DFT results

Formula  Symmetry  System  Functional  Result
CrB-type TaB  -  Nb dopant on a Ta site (Nb(Ta)), site fraction 1/14  r²SCAN+D3(BJ)  N(E) within ~0.4 eV of E_F 0.198 states/eV per atom
Ag3SiTe4  I-42m  I substituting for Te, 1 in 16  DFT (r2SCAN)  energy of substitution -0.44 eV
tetragonal Y2CoPdC  #123  -  DFT-PBEsol  N(E) within ~0.4 eV of E_F 0.489 states/eV per atom
(100) orthorhombic TiV5 surface  #65  t_film = 6.4 Å  TM  work function Φ 4.91 eV